[r2SCAN] quartz (SiO2) (P3221, no. 154), defect pair of C substituting for O and N substituting for O, net charge +1 e (remark: such values missed their lab check): ΔEB(O 1s) relative to the perfect crystal (initial state, mean of 2 atoms 3.6 Å from the defect centre) = 1.12 eV, O 1s binding energy shift relative to defect-free bulk in the initial-state approximation (single atom 3.9 Å from the defect centre) = 1.21 eV, O 1s binding energy shift relative to defect-free bulk in the initial-state approximation (single atom 4.3 Å from the defect centre) = 1.25 eV